NbCu₆O₈ in Fm-3m, No. 225, neutral vacancy on the Cu sublattice, 30-atom cell by HSE06 → electronic density of states near the Fermi level (within about 0.4 eV) 0.276 states/eV per atom
Y₂Ba₂Ge₂O(100) in I4/mmm, No. 139, 4.6 Å film by r2SCAN (remark: doubtful: the gap is so narrow that the bands may be crossed or inverted) → theoretical smallest valence-to-conduction band gap at the same k-point 0.035 eV
CsCl-type ruthenium monoaluminide by LAK → electronic density of states near the Fermi level (within about 0.4 eV) 0.718 states/eV per atom
Zn₉Ru₂La₃ in C2/m, No. 12, Y-for-La substitution (17-fold site), 1 in 6 by PBEsol+DMFT → highest long-lived on-site d-electron moment in the paramagnetic (PM) phase 0.108 Bohr magnetons, largest instantaneous d-shell magnetic moment 1.402 Bohr magnetons
V₃TiN in P4/mmm, No. 123 by PBEsol+DMFT → theoretical bandgap energy 0.00 eV
PdCo₅(110) in P4/mmm, No. 123, 3.6 Å film by PBEsol → electron work function 4.83 eV
Ga₂MoTi₃ in Cmmm, No. 65 by r2SCAN → average volume per atom 15.6 Å³/atom
Nb2W2S7Se in P1 by vdW-DF-cx → electronic density of states near the Fermi level (within about 0.4 eV) 0.491 states/eV per atom
Fr2TeS2 in Cmc21 by PBEsol → G_VRH 9.10 GPa, Hill Young's modulus E_H 22.75 GPa, Poisson's ratio (Hill) 0.250, longitudinal wave velocity of the polycrystalline aggregate 2.145 km s⁻¹, isotropic aggregate V_S 1.239 km s⁻¹
Sn₆Cu₅Au in R-3, No. 148, In-for-Sn substitution, 1 in 12 by SevenNet-l3i5 (machine-learned potential) → substitution energy E_sub 0.01 eV
In2Ga6Se7S, sheet by PBEsol+D3(BJ) (remark: doubtful) → CBM depth below vacuum 3.88 eV
MnCuCs₂I₂Cl₄ in Fmmm, No. 69 by M06-SX → magnetization M 0.40 μ_B/atom
Al₂Ti₆N in Fm-3m, No. 225 by r2SCAN → length of lattice vector a 8.161 angstrom
MgTi2Pt2 in P4/mbm by r2SCAN → length of lattice vector a 7.417 angstrom, unit cell dimension c 3.065 angstrom
RuMo₈(110) in I4/mmm, No. 139, 19.8 Å film by HSE06 → electron work function 4.82 eV
Sr3CaS4 in P4/mmm, (110) surface, 8.8 Å film by r²SCAN+D3(BJ)-ATM → surface energy 0.55 J/m^2
Ti3VC3 in Cmcm by HSE06 → electronic density of states near the Fermi level (within about 0.4 eV) 0.308 states/eV per atom
Nb₅TaB₈ in C2, No. 5 by HSE06 → electronic density of states near the Fermi level (within about 0.4 eV) 0.243 states/eV per atom, enthalpy of mixing ΔH_mix from the Immm end members Ta₃B₄ and Nb₃B₄ -4.300 meV/atom
Na3Sr3Sb2Bi in P-62m, (10-10) surface, 14.2 Å film by r²SCAN+D4 → valence band maximum below the vacuum level 2.88 eV
AlRu₂Nb in Fm-3m, No. 225, Cu-for-Al substitution, 1 in 8 by r2SCAN → electronic density of states near the Fermi level (within about 0.4 eV) 0.375 states/eV per atom
ZnPd₆Nb in P4/mmm, No. 123, neutral vacancy on the Zn sublattice, 32-atom cell by HSE06 → electronic density of states near the Fermi level (within about 0.4 eV) 0.428 states/eV per atom
Ti4AgAu3Zn8 in I4/mmm by PBEsol → average volume per atom 15.3 Å³/atom
SrLaGa2 in P-1 by vdW-DF2 → electronic density of states near the Fermi level (within about 0.4 eV) 0.890 states/eV per atom
SnAu₃Sc₄ in R-3m, No. 166 by PET-MAD-S 1.6 (machine-learned potential) (remark: without LO-TO splitting) → top zone-centre optical mode 215 cm⁻¹
Pd3Nb6S16Br2 in Cm, close pair by HISS → electronic density of states near the Fermi level (within about 0.4 eV) 0.162 states/eV per atom
Cu₄IrNb in F-43m, No. 216, neutral Cu on the Ir site, 24-atom cell by r2SCAN → electronic density of states near the Fermi level (within about 0.4 eV) 0.415 states/eV per atom
In₂SbBi in I-42d, No. 122, neutral vacancy on the Bi sublattice, 32-atom cell by r2SCAN → theoretical occupied-unoccupied gap 0.000 eV
Mo₂Ta₂C₃ in P-1, No. 2, neutral vacancy on the Mo sublattice, 28-atom cell by r2SCAN → electronic density of states near the Fermi level (within about 0.4 eV) 0.380 states/eV per atom
Sn₃Ge₂Si₇ in Cm, No. 8, Ga-for-Ge substitution (next to 4 Si), 1 in 6 by PBEsol → electronic density of states near the Fermi level (within about 0.4 eV) 0.094 states/eV per atom
Sn₄SrSe₅ in C2/m, No. 12, As-for-Se substitution (site 2 of 3), 1 in 15 by HSE06 (remark: doubtful: the cells may differ in a second way, such as a distortion that only some of them made, so their differences needn't come from the stated change) → theoretical widest gap in the density of states around E_F 0.449 eV
ScY₃C₂Se₂(11-20) in P3m1, No. 156, 5.5 Å film by HISS (remark: doubtful: it includes the strain energy of another functional's geometry) → surface energy 1.58 J/m^2
BSi₂P in I-42d, No. 122, Zn-for-B substitution, 1 in 10 by r2SCAN → theoretical widest gap in the density of states around E_F 0.344 eV, theoretical occupied-unoccupied gap 0.000 eV